At the rev-vdW-DF2 level, the bond scission of adsorbed CCHCH(O)CH2CC that gives CCCH2CH(O)CC* and H* on tungsten (110) (remark: this method missed its lab check) shows an activation barrier relative to the adsorbed reactant of 0.87 eV.

At the r²SCAN+rVV10//rev-vdW-DF2 level, RuO2* → RuO* + O* on Ru(0001) precovered with 3.9 CO/nm² (lateral cell area: 1.02 nm²) (remark: the same calculation in rev-vdW-DF2 missed its lab check on clean surfaces' barriers) shows an activation barrier relative to the adsorbed reactant of 0.50 eV and a reverse activation barrier from the separately adsorbed products of 1.17 eV.

According to r²SCAN+rVV10//rev-vdW-DF2, the reaction SiH3SiH2SiH2* → SiH2SiH2* + SiH3* on Ru/Si-terminated CsCl-type RuSi(110) (remark: the same calculation in rev-vdW-DF2 missed its lab check; an adsorbate has partly split; the saddle has no imaginary mode on a rigid slab; an earlier saddle may be higher; further bonds break past the saddle) has an activation barrier relative to the adsorbed reactant of 1.09 eV.

According to rev-vdW-DF2, the reaction CH3CC* → CH2CC* + H* on Mo(110) (remark: this method missed its lab check) has an activation barrier relative to the adsorbed reactant of 0.70 eV.

According to RPBE//rev-vdW-DF2, cyclo[C(CHCH)CCHCHCH]* → cyclo[C(CCH)CCHCHCH]* + H* on Ir(211) has an activation barrier relative to the adsorbed reactant of 0.71 eV.

At the RPBE//rev-vdW-DF2 level, the elementary step Al(C2H5)2I* + * → Al(C2H5)2* + I* on θ-CuAl2(001) with Al termination (remark: the top lies below the separated reactants or products) shows an activation barrier relative to the adsorbed reactant of 0.20 eV and a transition-state energy referenced to the vapour-phase reactant of -0.36 eV.

According to r²SCAN+rVV10//rev-vdW-DF2, splitting of Sc(C2H4)I2* into ScI2* + C2H4* on the mixed aluminum/scandium-terminated Al3Sc(111) surface (remark: the same calculation in rev-vdW-DF2 missed its lab check) has an activation barrier relative to the adsorbed reactant of 0.58 eV.

At the optB88-vdW//rev-vdW-DF2 level, the reaction Ta(NH3)Br3* → Ta(NH3)Br2* + Br* on N-terminated ε-TaN(10-11) (remark: the same calculation in rev-vdW-DF2 missed its lab check) shows an activation barrier relative to the adsorbed reactant of 0.16 eV.

At the optB88-vdW//rev-vdW-DF2 level, the reaction CH2CO* → CHCO* + H* on Co(0001) (remark: the same calculation in rev-vdW-DF2 missed its lab check) shows an activation barrier relative to the adsorbed reactant of 0.44 eV and a transition-state energy referenced to the vapour-phase reactant of -0.91 eV.

According to RPBE//rev-vdW-DF2, Cl transfer from adsorbed SiBr2Cl2 to the Si/Ti-terminated C54-TiSi2(131) surface (unit cell with a < b < c) to give SiBr2Cl* and Cl* (remark: it probably has a faster way to split; the reactant is unbound in this method, so this means little) has an activation barrier relative to the adsorbed reactant of 0.05 eV.

At the r²SCAN+rVV10//rev-vdW-DF2 level, the dissociation of adsorbed Al(N(CH3)2)2Cl into adsorbed Al(N(CH3)2)2 and Cl on Al-terminated Al3Ta(110) (remark: the same calculation in rev-vdW-DF2 missed its lab check; the top lies below the separated reactants or products) shows an activation barrier relative to the adsorbed reactant of 0.71 eV and a transition-state energy referenced to the vapour-phase reactant of -2.61 eV.

According to RPBE//rev-vdW-DF2, breakdown of CCHCHCHCCHC already adsorbed on rhodium (211) into CHCCHCHCHC* and adsorbed C has an activation barrier relative to the adsorbed reactant of 1.27 eV.

According to rev-vdW-DF2, the bond scission of adsorbed CH3CH2CH2 that gives CH3CHCH2* and H* on copper (111) (remark: this method missed its lab check) has an activation barrier relative to the adsorbed reactant of 0.63 eV.

At the rev-vdW-DF2 level, the reaction Al(Me-amd)(CH3)2* → Al(Me-amd)(CH3)* + CH3* on Al/Co-terminated CoAl(110) (Me-amd: N,N'-dimethylacetamidinate) (remark: this method missed its lab check; a bond is so stretched that an adsorbate may be little more than its pieces) shows an activation barrier relative to the adsorbed reactant of 0.31 eV.

According to r²SCAN+rVV10//rev-vdW-DF2, *SiHI → *SiI + *H on t-MoSi2(112) (tetragonal phase, Si-terminated) (remark: the same calculation in rev-vdW-DF2 missed its lab check; the surface itself rearranges) has an activation barrier relative to the adsorbed reactant of 0.64 eV.

At the RPBE//rev-vdW-DF2 level, the elementary step Mo(NH)Br3* → Mo(HBr)NBr2* on β-Mo2N(001) with Mo/N termination (remark: the program warned about an electronic state) shows an activation barrier relative to the adsorbed reactant of 2.14 eV.